At the r²SCAN level, a neutral As vacancy (site 2 of 4) in GaAl7As4Sb4 (space group P1) (32-atom cell, from the pure elements) shows a formation energy of 3.78 eV.

According to revPBE, a neutral phosphorus antisite on the arsenic site (site 1 of 3) in Ga₂AsP (space group P3m1, no. 156) (supercell size: 36 atoms, reference: pure elements) (remark: doubtful: it includes the strain energy of another functional's geometry) has a formation energy of -0.31 eV.

At the GGA-PBE level, a neutral silicon antisite on the cobalt site in cobalt nickel silicide (Co₂NiSi₆) (space group Immm, no. 71) (supercell size: 36 atoms, reference: pure elements) shows a formation energy of 3.14 eV.

According to PET-OMat-S (machine-learned potential), the neutral hydrogen vacancy in AlSnN₂H (space group P6̄m2, no. 187) (supercell size: 30 atoms, reference: pure elements) has a formation energy of 0.41 eV.